Task: estimate the r2SCAN result for CsYSe$_2$O$_6$ (Pa-3).
Answer: modulus of rigidity (G) 29 GPa and Young's modulus 69 GPa

Q: What does r2SCAN give for ordered Mg$_{0.5}$Zn$_{0.5}$O (I-42d)?
A: The modulus of rigidity (G) is 45 GPa and the Young's modulus is 123 GPa.

Task: estimate the r2SCAN result for Ag2SiO3 (Cmc21).
Answer: modulus of rigidity (G) 24 GPa and Young's modulus 66 GPa

Q: What does r2SCAN give for Li2TiSiO5 (Pnma)?
A: The modulus of rigidity (G) is 68 GPa and the Young's modulus is 169 GPa.

Q: What does r2SCAN+rVV10 give for K$_3$SbSe$_3$ (P2$_1$3)?
A: The modulus of rigidity (G) is 10 GPa and the Young's modulus is 24 GPa.

Task: estimate the r2SCAN result for NdB3O6 (C2/c).
Answer: modulus of rigidity (G) 59 GPa and Young's modulus 154 GPa

Q: What does r2SCAN give for elpasolite AlNaRb$_2$F$_6$ (Fm-3m)?
A: The modulus of rigidity (G) is 30 GPa and the Young's modulus is 75 GPa.

Task: estimate the PBEsol result for Mo$_5$Ge$_3$ (I4/mcm).
Answer: modulus of rigidity (G) 108 GPa and Young's modulus 281 GPa

Q: What does r2SCAN+rVV10 give for GaSrGeH (P3m1)?
A: The modulus of rigidity (G) is 46 GPa and the Young's modulus is 107 GPa.

Q: What does r2SCAN give for Ru$_2$V$_2$Ge (I4/mmm)?
A: The modulus of rigidity (G) is 95 GPa and the Young's modulus is 252 GPa.

Q: What does r2SCAN give for YCuTe2 (P3m1)?
A: The modulus of rigidity (G) is 26 GPa and the Young's modulus is 68 GPa.

Task: estimate the r2SCAN+U result for SrCuSe$_2$O$_6$ (C2/c).
Answer: modulus of rigidity (G) 23 GPa and Young's modulus 60 GPa

Task: estimate the r2SCAN+rVV10 result for SnPtTh (F-43m).
Answer: modulus of rigidity (G) 47 GPa and Young's modulus 125 GPa

Q: What does r2SCAN give for Ba2AsBr (No. 166)?
A: The modulus of rigidity (G) is 16 GPa and the Young's modulus is 40 GPa.

Task: estimate the r2SCAN+U result for Cr$_2$F$_5$ (chromium(II,III) fluoride) (C2/c).
Answer: modulus of rigidity (G) 33 GPa and Young's modulus 81 GPa

Task: estimate the r2SCAN+rVV10 result for BiSnCdSb (R3m).
Answer: modulus of rigidity (G) 9 GPa and Young's modulus 25 GPa

Q: What does r2SCAN+rVV10 give for Sc$_3$P (Pnma)?
A: The modulus of rigidity (G) is 52 GPa and the Young's modulus is 129 GPa.

Task: estimate the r2SCAN result for Ba2Ir5B4 (Fmmm).
Answer: modulus of rigidity (G) 100 GPa and Young's modulus 252 GPa

Task: estimate the r2SCAN result for V3Cr2B6 (Cmmm).
Answer: modulus of rigidity (G) 243 GPa and Young's modulus 575 GPa

Task: estimate the r2SCAN result for ZnMg$_4$Ca (Pmma).
Answer: modulus of rigidity (G) 20 GPa and Young's modulus 50 GPa

Q: What does r2SCAN give for Ti$_3$AgSe$_6$ (R-3)?
A: The modulus of rigidity (G) is 24 GPa and the Young's modulus is 62 GPa.

Q: What does r2SCAN give for Pd$_3$LaS$_4$ (Pm-3n)?
A: The modulus of rigidity (G) is 36 GPa and the Young's modulus is 98 GPa.

Task: estimate the r2SCAN result for NiTh$_2$Si$_3$ (P-6m2).
Answer: modulus of rigidity (G) 65 GPa and Young's modulus 166 GPa

Q: What does r2SCAN give for Pb$_2$Au$_2$Pd (C2/c)?
A: The modulus of rigidity (G) is 16 GPa and the Young's modulus is 45 GPa.

Task: estimate the r2SCAN result for Ag$_2$AsSe$_3$ (Imm2).
Answer: modulus of rigidity (G) 9 GPa and Young's modulus 24 GPa

Task: estimate the r2SCAN result for Zn$_4$CuPt$_3$ (I4/mmm).
Answer: modulus of rigidity (G) 63 GPa and Young's modulus 170 GPa

Q: What does r2SCAN give for ScCuBaSe$_3$ (Cmcm)?
A: The modulus of rigidity (G) is 32 GPa and the Young's modulus is 80 GPa.

Q: What does r2SCAN give for In$_3$La (Pm-3m)?
A: The modulus of rigidity (G) is 30 GPa and the Young's modulus is 76 GPa.

Q: What does r2SCAN+rVV10 give for ZnOsSc$_2$ (Fm-3m)?
A: The modulus of rigidity (G) is 53 GPa and the Young's modulus is 140 GPa.

Task: estimate the PBEsol result for half-Heusler BiCuMg.
Answer: modulus of rigidity (G) 32 GPa and Young's modulus 83 GPa

Task: estimate the r2SCAN result for IrCa$_2$Sr (Pnma).
Answer: modulus of rigidity (G) 17 GPa and Young's modulus 44 GPa

Q: What does r2SCAN give for Pt2Si (I4/mmm)?
A: The modulus of rigidity (G) is 76 GPa and the Young's modulus is 205 GPa.